Simulation summary

With PET-MAD-S 1.6+D3(BJ) (machine-learned potential), we obtain for InGa$_{2}$Sb$_{3}$ (indium gallium antimonide) [I$\bar{4}$m2, tetragonal] (remark: without LO-TO splitting) a maximum zone-center phonon frequency (no LO-TO splitting) of 216 cm⁻¹.